Q: What does r²SCAN give for orthorhombic PbGa2O4 (space group Ama2, #40)?
A: The ρ is 6.43 g/cm^3, the decomposition energy ΔE_d (compound minus competing phases) is 1 meV atom⁻¹ and the crystal binding energy relative to isolated atoms is 4.68 eV/atom.

Task: estimate the r²SCAN result for hexagonal Zr3C2Sb (space group P63/mmc, #194).
Answer: ρ 7.11 g/cm^3, decomposition energy ΔE_d (compound minus competing phases) -13 meV atom⁻¹, crystal binding energy relative to isolated atoms 6.76 eV/atom and DOS(E_F) 0.36 per eV per atom

Task: estimate the r²SCAN result for orthorhombic HfFeAl (space group Amm2, #38).
Answer: ρ 9.24 g/cm^3, decomposition energy ΔE_d (compound minus competing phases) 9 meV atom⁻¹, crystal binding energy relative to isolated atoms 5.26 eV/atom and DOS(E_F) 0.56 per eV per atom

Measurements on V5Si3 (I4/mcm) find a density of 5.321 g/cm³ (X-ray).
Task: estimate the r²SCAN result for V5Si3 (space group I4/mcm).
Answer: ρ 5.48 g/cm^3, decomposition energy ΔE_d (compound minus competing phases) -74 meV atom⁻¹, crystal binding energy relative to isolated atoms 5.29 eV/atom and DOS(E_F) 0.58 per eV per atom

Task: estimate the r²SCAN result for tetragonal Hf4AgZn (space group P4/mmm, #123).
Answer: ρ 12.28 g/cm^3, decomposition energy ΔE_d (compound minus competing phases) -1 meV atom⁻¹, crystal binding energy relative to isolated atoms 5.12 eV/atom and DOS(E_F) 0.51 per eV per atom

Task: estimate the r²SCAN result for trigonal CuSn2Sb3 (space group P3m1, #156).
Answer: ρ 6.59 g/cm^3, decomposition energy ΔE_d (compound minus competing phases) 112 meV atom⁻¹, crystal binding energy relative to isolated atoms 2.91 eV/atom and DOS(E_F) 0.47 per eV per atom

Q: What does r²SCAN give for cubic CaPtGa (space group P213, #198)?
A: The ρ is 7.25 g/cm^3, the decomposition energy ΔE_d (compound minus competing phases) is 97 meV atom⁻¹, the crystal binding energy relative to isolated atoms is 4.43 eV/atom and the DOS(E_F) is 0.37 per eV per atom.

Task: estimate the r²SCAN result for LaMg6Ge2 (space group P4/mmm).
Answer: ρ 3.54 g/cm^3, decomposition energy ΔE_d (compound minus competing phases) 32 meV atom⁻¹, crystal binding energy relative to isolated atoms 2.78 eV/atom and DOS(E_F) 0.28 per eV per atom

In experiments on Fe (α bcc, Im-3m), the density is 7.9 g/cm³. In experiments on Fe (α, Im-3m), the cohesive energy is 4.29 eV per atom.
Task: estimate the r²SCAN result for cubic iron (space group Im-3m, #229) (no spin).
Answer: ρ 9.16 g/cm^3, crystal binding energy relative to isolated atoms 3.61 eV/atom and DOS(E_F) 2.641 per eV per atom

Q: What does r²SCAN give for BaBi2Ta2O9 (space group I4/mmm)?
A: The ρ is 9.18 g/cm^3, the decomposition energy ΔE_d (compound minus competing phases) is 17 meV atom⁻¹ and the crystal binding energy relative to isolated atoms is 5.99 eV/atom.

Q: What does r²SCAN give for FeCo8 (space group I4/mmm)?
A: The ρ is 8.94 g/cm^3, the crystal binding energy relative to isolated atoms is 4.70 eV/atom and the DOS(E_F) is 0.71 per eV per atom.

Q: What does r²SCAN give for Zr4TiN5 (space group I4/m)?
A: The ρ is 6.91 g/cm^3, the decomposition energy ΔE_d (compound minus competing phases) is 49 meV atom⁻¹, the crystal binding energy relative to isolated atoms is 7.04 eV/atom and the DOS(E_F) is 0.37 per eV per atom.